- CoPt2Si3 (space group P2_1/m, No. 11): PET-OMat-S (machine-learned potential) ΔE_f -0.5 eV per atom
- ordered W0.875Mo0.125 (space group R-3m, No. 166), neutral N interstitial (N_{i}), 32-atom cell, W-rich: MS0 (remark: doubtful: it includes the strain energy of another functional's geometry) ΔE_f 1.6 eV
- MgO6W2 (space group Pmn2_1, No. 31), S substituting for O (SO) (site 1 of 4), 1 in 24: r²SCAN energy of substitution 3.7 eV
- AlInSSe (space group Pnma, No. 62): LDA (remark: doubtful: it includes the strain energy of another functional's geometry) ΔE_mix vs. Pnma InAlS2 and Pnma InAlSe2 -17.96 meV per atom
- CoCu5Sn6 (space group R-3): GGA-PBEsol electronic density of states near the Fermi level (within about 0.4 eV) 0.459 states/eV per atom
- PtRh (space group P4/nmm, No. 129), (110)-oriented surface, 7.7 Å film: PET-MAD-S 1.6 (machine-learned potential) surface formation energy 2.3 J/m²
- Cu2GaTi3 (space group P4/mmm, No. 123), (101)-oriented surface, 10.8 Å film: LDA electronic density of states near the Fermi level (within about 0.2 eV) 1.331 states/eV per atom
- AlAuS2 (space group C2/c, No. 15): PET-MAD-S 1.6 (machine-learned potential) shear modulus (VRH average) 41.31 GPa, modulus of elasticity (Hill average) 106.5 GPa, VRH Poisson's ratio 0.288, polycrystalline longitudinal elastic wave velocity v_l 4.696 km s⁻¹, v_t (polycrystal) 2.561 km s⁻¹, Debye temperature (elastic) 318.8 K
- CoRuTaZn (space group F-43m, No. 216), (110)-oriented surface, 12.7 Å film: HSE electronic density of states near the Fermi level (within about 0.2 eV) 0.354 states/eV per atom
- Pt3V (space group P2_1/m, No. 11), (001)-oriented surface, 8.9 Å film: r²SCAN+rVV10 (remark: doubtful) computed electronic band gap 0.0 eV
- Mo4Pd4TiV3 (space group I4mm, No. 107): r²SCAN ΔE_f -0.2 eV per atom
- GaLu2Ni (space group P4/mmm, No. 123): BEEF-vdW computed electronic band gap 0.0 eV
- Si4Sn3 (space group C2/m, No. 12), neutral Sn vacancy (VSn) (site 3 of 3), 42-atom cell: HISS electronic density of states near the Fermi level (within about 0.4 eV) 0.114 states/eV per atom
- Ag2HgI2S (space group Cmc2_1, No. 36): mBJ conduction-band effective mass 0.38 m_e
- CoMn4Ni3 (space group Im-3m, No. 229): r²SCAN ρ 7.690 g cm⁻³, mean NN distance 2.517 Å, lattice parameter a 5.813 Å, average distance from Ni to its 8 nearest neighbors 2.517 Å, average distance from Co to its 8 nearest neighbors 2.517 Å
- AgAlCdTe3 (space group Cm, No. 8): GGA-PBEsol shear modulus (VRH average) 15.64 GPa, modulus of elasticity (Hill average) 42.17 GPa, VRH Poisson's ratio 0.348, polycrystalline longitudinal elastic wave velocity v_l 3.471 km s⁻¹, v_t (polycrystal) 1.676 km s⁻¹
- CdCl2O2Pb2 (space group C2/m, No. 12), free-standing 2D crystal, 1 layer: r²SCAN+rVV10 hole eff. mass (directional harmonic avg.) 2.095 m_e
- Hf5NiRu4 (space group P4/mmm, No. 123), (110)-oriented surface, 9.0 Å film: mTASK electronic density of states near the Fermi level (within about 0.2 eV) 0.597 states/eV per atom
- Cu2In2Pd2TiZr (space group P-4m2, No. 115), Cd substituting for In (CdIn) (14-fold site), 1 in 8: GGA-PBEsol electronic density of states near the Fermi level (within about 0.4 eV) 0.504 states/eV per atom
- MgN5Ti4 (space group Immm, No. 71), (001)-oriented surface, 22.4 Å film: r²SCAN mean NN distance 2.077 Å, geometric slab thickness excluding atomic radii 20.93 Å, minimum atomic pair distance r_min 1.955 Å
- MoPd7 (space group I4/mmm, No. 139): MEAM (force field) lowest zone-center optical phonon frequency (negative if imaginary) 94.19 cm⁻¹
- Hf2NbSi8Ti (space group Pm, No. 6): r²SCAN+SOC electronic density of states near the Fermi level (within about 0.4 eV) 0.338 states/eV per atom
- MnPt6Ti5 (space group Immm, No. 71), (001)-oriented surface, 17.6 Å film: r²SCAN+rVV10 (remark: doubtful) vacuum work function 4.5 eV
- Ca2RuH6 (space group Fm-3m), (111) surface, 12.3 Å film: HSE geometric slab thickness excluding atomic radii 10.29 Å, minimum atomic pair distance r_min 1.703 Å